DFT (PBEsol) gives a (110)-oriented surface of Sc5SiS4 [I4/m] (slab thickness = 17.5 Å) a surface energy of 0.96 J/m². DFT (r2SCAN) predicts that a (100)-oriented surface of MnBaP [P4/nmm] (slab thickness = 7.5 Å) (remark: doubtful: it includes the strain energy of another functional's geometry) has a surface energy of 0.84 J/m². DFT (r2SCAN) gives a (11-20)-oriented surface of Nb2TaC2 [R-3m] (slab thickness = 9.4 Å) a surface energy of 3.34 J/m². DFT (PBEsol) gives a (11-20)-oriented surface of CdScCsCl6 [P312] (slab thickness = 10.0 Å) a surface energy of 0.19 J/m². WC predicts that the (10-10) surface of Rb2AgCoCl6 [P-3m1] (5.9 Å film) has a surface energy of 0.15 J/m². In the lab, Al2O3 (phase not stated) shows a mean surface energy of 0.905 J/m² (polycrystal). optB86b-vdW predicts that a (010)-oriented surface of Al2O3 [C2/c] (slab thickness = 11.5 Å) (remark: doubtful: it includes the strain energy of another functional's geometry) has a surface energy of 1.85 J/m². r²SCAN+D3(BJ)+SOC predicts that the (100) surface of BaRhPdSb2 [P4/nmm] (4.7 Å film) (remark: doubtful: it includes the strain energy of another functional's geometry) has a surface energy of 0.83 J/m². vdW-DF3-opt2 gives a (010)-oriented surface of NbP2 [C2/m] (slab thickness = 6.5 Å) (remark: doubtful: it includes the strain energy of another functional's geometry) a surface energy of 2.10 J/m². hybrid DFT (HSE06) gives a (0001)-oriented surface of SnPd6Ca2 [P-3m1] (slab thickness = 6.0 Å) (remark: doubtful: it includes the strain energy of another functional's geometry) a surface energy of 0.80 J/m². optPBE-vdW gives a (010)-oriented surface of Ti2N2S [Cmc21] (slab thickness = 5.9 Å) (remark: doubtful: it includes the strain energy of another functional's geometry) a surface energy of 1.31 J/m². DFT (r2SCAN) gives the (001) surface of NbRuP [Pnma] (7.1 Å film) a surface energy of 2.70 J/m². DFT (r2SCAN) gives the (010) surface of TaMn2B4 [Immm] (4.7 Å film) (remark: doubtful: it includes the strain energy of another functional's geometry) a surface energy of 3.46 J/m².